compound; space group; method; result
TlMnCl₃; Pnma; r²SCAN+U+rVV10; "Tl root mean square displacement (1D RMSD) at 0 K 0.046 Å; Mn root mean square displacement (1D RMSD) at 0 K 0.053 Å; Cl root mean square displacement (1D RMSD) at 0 K 0.060 Å"
3R-CuInO₂; -; r²SCAN; "Cu root mean square displacement (1D RMSD) at 0 K 0.050 Å; In root mean square displacement (1D RMSD) at 0 K 0.034 Å; O root mean square displacement (1D RMSD) at 0 K 0.053 Å"
K₃InP₂; Ibam; r²SCAN+rVV10; "K root mean square displacement (1D RMSD) at 0 K 0.070 Å; In root mean square displacement (1D RMSD) at 0 K 0.042 Å; P root mean square displacement (1D RMSD) at 0 K 0.058 Å"
SnGe₂O₄; P4₂/mbc; r²SCAN; "Sn root mean square displacement (1D RMSD) at 0 K 0.032 Å; Ge root mean square displacement (1D RMSD) at 0 K 0.042 Å; O root mean square displacement (1D RMSD) at 0 K 0.058 Å"